Computed values

When N at the coincidence-type interphase boundary between (111)-oriented Cu and (0001)-oriented, Ta-terminated trigonal Ta₂N (most stable site, one solute atom per 0.72 nm², matched at 13:9 surface cells, rotated by 13.9°, Ta2N strained by -1.2% and -1.2%) is calculated with DFT (r2SCAN) (remark: an idealized interface, with no sites tried inside the Ta2N), the distance from the N solute to the nearest Cu atom is 1.97 Å, the distance from the N solute to the nearest Ta atom is 2.07 Å, the nearest N neighbour distance from the N solute is 2.56 Å, the QTAIM charge of the N solute is -1.51 e and the Voronoi volume V_V of solute N is 9.1 Å^3.